Crystal	Space group	Functional	Electron effective mass [m_e]
triclinic KNa3Pt4As4S8	P1	r2SCAN, over all directions	0.70
orthorhombic Sb2SiO5	Cmc21	r2SCAN, without spin-orbit coupling, over all directions	0.52